DFT results

DFT (PBEsol) predicts that Pd (palladium) (Im-3m, #229) has a density ρ of 12.00 g/cm³, an average nearest-neighbour interatomic distance of 2.674 Å, a lattice constant a of 3.088 Å and a min. NN distance for Pd of 2.674 Å. Experiment gives Pd (cubic, Fm-3m) a density of 12.02 g/cm³ (293 K). PBE+D3(BJ) gives SbB3N4 (Pmm2) a density ρ of 3.329 g/cm³, an average nearest-neighbour interatomic distance of 1.482 Å, a lattice constant a of 2.637 Å, a cell length b of 6.455 Å, a length of lattice vector c of 6.160 Å and a mean distance between the antimony site and the 3 closest atoms of 2.242 Å. DFT (r2SCAN) gives Ga4Al3As7 (Cm, #8) (ordered Cm structure with 52% unlike-atom pairs) a density ρ of 4.598 g/cm³, an average nearest-neighbour interatomic distance of 2.454 Å, a lattice constant a of 17.46 Å, a cell length b of 4.014 Å, a length of lattice vector c of 9.821 Å and an angle β between the conventional lattice vectors a and c of 111.9 °. DFT (PBE) gives CoAgSi2 (Pmn21, #31) a density ρ of 6.077 g/cm³, an average nearest-neighbour interatomic distance of 2.353 Å, a lattice constant a of 2.866 Å, a cell length b of 6.500 Å, a length of lattice vector c of 6.542 Å and an average first-shell bond length around the Si site of 2.270 Å. DFT (PBEsol) predicts that SnPbSSe (R3m, #160) has a density ρ of 6.986 g/cm³, an average nearest-neighbour interatomic distance of 2.925 Å, a lattice constant a of 4.188 Å, a length of lattice vector c of 20.52 Å and a mean distance between the lead site and the 6 closest atoms of 2.996 Å. DFT (r2SCAN) gives CO2 (P42/mnm) a density ρ of 2.681 g/cm³, an average nearest-neighbour interatomic distance of 1.462 Å, a lattice constant a of 5.044 Å, a length of lattice vector c of 2.142 Å and a min. NN distance for C of 1.462 Å. When CO2 (cubic, Pa-3) is measured, the density is 1.56 g/cm³ (194 K). DFT (r2SCAN) predicts that Ge2Si (I4/mmm, #139) has a density ρ of 5.070 g/cm³, an average nearest-neighbour interatomic distance of 2.686 Å, a lattice constant a of 3.232 Å, a length of lattice vector c of 10.87 Å and a min. NN distance for Si of 2.686 Å. r2SCAN+D3(BJ) predicts that ordered InSe0.5S0.5 (R3m, #160) has a density ρ of 5.058 g/cm³, an average nearest-neighbour interatomic distance of 2.583 Å, a lattice constant a of 3.947 Å and a mean distance between the indium site and the 4 closest atoms of 2.634 Å.